| formula | system | functional | remark | result |
|---|---|---|---|---|
| regular Si–O bond near the interface between amorphous SiO2 and amorphous Al2O3 on top of it | 0.4 Å into the amorphous Al2O3 from interface 1, total charge 0, reaction: Si-O + H2O → Si-OH + H-O | r²SCAN | one path at one site in one model; only H's modes are counted, with one too many at the saddle; not checked against measurements | ΔZPE of the forward barrier for H -0.012 eV; forward-barrier shift from zero-point motion with deuterium -0.008 eV; ZPE correction to the reverse activation energy (H) 0.001 eV; ΔZPE of the reverse barrier with deuterium 0.000 eV; ZPE correction to ΔE_rxn with ordinary hydrogen (protium) -0.012 eV; zero-point energy correction to the reaction energy, with deuterium -0.009 eV |
| reaction Ni(iPr-amd)2* + H* → Ni(iPr-amd)* + HiPr-amd* on Ni/Si-terminated NiSi(111) precovered with 2.6 H per nm² | 1.54 nm² cell, HiPr-amd: N,N'-diisopropylacetamidine, iPr-amd: N,N'-diisopropylacetamidinate | rev-vdW-DF2 | a lower path may have been missed | zero-point energy correction to the forward activation energy -0.07 eV |
| reaction Ru(acac)2(CO)2* → Ru(acac)(CO)2* + acac* on Ru/Si-terminated CsCl-type RuSi(110) | acac: acetylacetonate | rev-vdW-DF2 | DFT didn't follow the whole path | zero-point energy correction to the forward activation energy -0.08 eV |
| N dangling bond (backed by three Si) near the interface of Si3N4 on Si(111) | 5.2 Å into the amorphous Si3N4 from interface 1, total charge 0, reaction: N-H + H′2 → N-H′ + HH′ | r²SCAN | one path at one site in one model; only H's modes are counted; not checked against measurements | ΔZPE of the forward barrier for H -0.114 eV; forward-barrier shift from zero-point motion with deuterium -0.081 eV; ZPE correction to the reverse activation energy (H) -0.114 eV; ΔZPE of the reverse barrier with deuterium -0.081 eV; ZPE correction to ΔE_rxn with ordinary hydrogen (protium) 0.000 eV; zero-point energy correction to the reaction energy, with deuterium 0.000 eV |
| near-interface N vacancy in Al2O3/Al0.25Ga0.75N(0001) | 6.1 Å into the Al0.25Ga0.75N from interface 2, the N face, (000-1), of Al0.25Ga0.75N against Al2O3, total charge +1, reaction: the N vacancy + H2 → 2 H on its cations | r²SCAN | one path at one site in one model; the H2 is bound to the site; the start was held apart, and is no minimum; a doubtful saddle; no saddle lies above both ends; only H's modes are counted; not checked against measurements | ΔZPE of the forward barrier for H 0.000 eV; forward-barrier shift from zero-point motion with deuterium 0.000 eV; ZPE correction to the reverse activation energy (H) 0.057 eV; ΔZPE of the reverse barrier with deuterium 0.040 eV; ZPE correction to ΔE_rxn with ordinary hydrogen (protium) -0.057 eV; zero-point energy correction to the reaction energy, with deuterium -0.040 eV |
| near-interface Al-O bond in amorphous Al2O3 on 1L MoS2 | 2.1 Å into the amorphous Al2O3 from interface 1, total charge 0, reaction: among the atoms of Al-O + HF, a step that breaks Al-O, Al-O, Al-O and O-H and forms Al-O, Al-O and O-H | r2SCAN+rVV10 | one path at one site in one model; a more direct path may be much lower; may include a change elsewhere in the stack; only H's modes are counted; not checked against measurements | ΔZPE of the forward barrier for H -0.044 eV; forward-barrier shift from zero-point motion with deuterium -0.031 eV; ZPE correction to the reverse activation energy (H) -0.034 eV; ΔZPE of the reverse barrier with deuterium -0.024 eV; ZPE correction to ΔE_rxn with ordinary hydrogen (protium) -0.009 eV; zero-point energy correction to the reaction energy, with deuterium -0.007 eV |
| an O vacancy near the interface of nitrided SiO2 on the polar faces of 4H-SiC | 5.6 Å into the amorphous SiO2 from interface 1, the Si face, (0001), of 4H-SiC against nitrided SiO2, total charge 0, reaction: Si-Si + HF → Si-F + H-Si | r²SCAN | one path at one site in one model; may include a change elsewhere in the stack; more than one step, with one saddle converged; only H's modes are counted; not checked against measurements | ΔZPE of the forward barrier for H -0.152 eV; forward-barrier shift from zero-point motion with deuterium -0.107 eV; ZPE correction to the reverse activation energy (H) -0.104 eV; ΔZPE of the reverse barrier with deuterium -0.073 eV; ZPE correction to ΔE_rxn with ordinary hydrogen (protium) -0.048 eV; zero-point energy correction to the reaction energy, with deuterium -0.034 eV |
| V_O defect in the interface region of SiO2 on Si(001) | 5.9 Å into the amorphous SiO2 from interface 1, total charge +1, reaction: Si-H-Si → Si-Si + H on a nearby anion | r²SCAN | one path at one site in one model; only H's modes are counted; not checked against measurements | ΔZPE of the forward barrier for H -0.085 eV; forward-barrier shift from zero-point motion with deuterium -0.060 eV; ZPE correction to the reverse activation energy (H) -0.155 eV; ΔZPE of the reverse barrier with deuterium -0.110 eV; ZPE correction to ΔE_rxn with ordinary hydrogen (protium) 0.071 eV; zero-point energy correction to the reaction energy, with deuterium 0.050 eV |